First-principles data

| crystal | symmetry | theory | energy of formation [eV/atom] | observed |
|---|---|---|---|---|
| cadmium diphosphide (CdP2) | P-3m1, No. 164 | r2SCAN+D4 | 0.14 | - |
| Sr2TaN3 | C2/c, No. 15 | HSE | -1.18 | - |
| silver sesquioxide (Ag2O3) | Fdd2, No. 43 | r²SCAN | -0.05 | formation enthalpy = 33.9 kJ/mol (298 K) |
| orthorhombic lanthanum lutetium oxide | - | r2SCANh | -3.81 | - |